{"compound": "Cd1 O2 Zn1", "space_group": "R-3m, No. 166", "system": "in the MgZnO2 lattice", "method": "DFT-LDA", "conduction-band effective mass [m_0]": 0.20}
{"compound": "Ge2 O6 Ti1", "space_group": "C2, No. 5", "system": "+3% [001] uniaxial strain, lateral dimensions fixed", "method": "DFT (PBEsol)", "conduction-band effective mass [m_0]": 1.50}
{"compound": "Cd3 Mg3 Se1 Te5", "space_group": "P3m1, No. 156", "method": "r2SCAN meta-GGA", "conduction-band effective mass [m_0]": 0.17}
{"compound": "InGa3O6", "space_group": "Cm", "system": "at 12 GPa", "method": "PBE+D3(BJ)", "conduction-band effective mass [m_0]": 0.23}
{"compound": "Pt1 S4 Sn1", "space_group": "P3m1, No. 156", "method": "r2SCAN+D3(BJ)", "conduction-band effective mass [m_0]": 0.53}
{"compound": "zirconium titanate", "space_group": "Pmn21, No. 31", "system": "under biaxial strain of -2% in the (001) plane", "method": "DFT (PBEsol)", "conduction-band effective mass [m_0]": 3.11}
{"compound": "Be1 Br1 Cl1", "space_group": "Ima2, No. 46", "system": "uniaxial [001] strain of -2%", "method": "PBE+D3(BJ)", "conduction-band effective mass [m_0]": 0.47}
{"compound": "Br4 Cd1 Zn1", "system": "two-dimensional structure", "method": "DFT (PBE)", "conduction-band effective mass [m_0]": 0.35}
{"compound": "Cs6 S6 Sn1 Zn1", "space_group": "Cm, No. 8", "system": "(100) biaxial strain, ε∥ = +2.4%, ε⊥ = 0", "method": "DFT (PBEsol)", "conduction-band effective mass [m_0]": 0.40}
{"compound": "Ge2 Mg3 N8 Si2 Zn1", "space_group": "P1, No. 1", "method": "mBJ", "conduction-band effective mass [m_0]": 0.35}
{"compound": "Ge1 Si3", "space_group": "P3, No. 143", "method": "DFT (PBEsol)", "remark": "doubtful", "conduction-band effective mass [m_0]": 0.26}
{"compound": "Ga8TeSe7", "space_group": "P3m1", "system": "-0.8% biaxial strain in the (0001) plane", "method": "PBE+D3(BJ)", "conduction-band effective mass [m_0]": 0.11}
{"compound": "Ga4 Se3 Te3", "system": "two-dimensional structure", "method": "revTPSS", "conduction-band effective mass [m_0]": 0.26}
{"compound": "Ba1 Ca1 Hf2 O6", "space_group": "Imm2, No. 44", "method": "DFT (PBE)", "conduction-band effective mass [m_0]": 0.83}
{"compound": "ScGe2SbTe5", "space_group": "P3m1", "method": "rev-vdW-DF2", "conduction-band effective mass [m_0]": 0.41}
{"compound": "F6 In2 Si1", "space_group": "Fm-3m, No. 225", "method": "r2SCAN meta-GGA", "conduction-band effective mass [m_0]": 0.53}